{"formula": "amorphous In-Ga oxide (In:Ga = 1:2)", "case": "O atom (bonded to 1 In and 2 Ga; 3.41 Å from the defect) at an O vacancy holding one H (charge +1; as H on metal; the missing O was bonded to 2 In and 1 Ga; nearest metals Ga at 1.9 Å, In at 2.7 Å, Ga at 3.0 Å, Ga at 3.2 Å and In at 3.2 Å)", "xc": "r2SCAN", "remark": "such values missed their lab check; a learned potential made the glass", "electric quadrupole coupling constant C_Q of the O-17 nucleus [MHz]": 5.65, "asymmetry parameter of the nuclear quadrupole interaction": 0.71}